Simulation summary

Pt9Ga2Sn (space group P-3m1) by revPBE (remark: doubtful: it includes the strain energy of another functional's geometry) → Pt$_{3}$Ga–Pt$_{3}$Sn mixing energy (Pm$\bar{3}$m endmembers as reference) -0.784 meV per atom